Simulation summary

* La4InGa2 in R-3m, (10-11) surface, 4.5 Å film: HSE06 work function 2.35 eV
* AgNCO in P21/m, P substituting for O, 1 in 8: HSE06+D3(BJ) calculated widest gap near the Fermi level 1.085 eV, calculated gap between filled and empty levels 0.640 eV, net spin moment of the cell 1 μB, largest spin moment on one atom 0.124 μB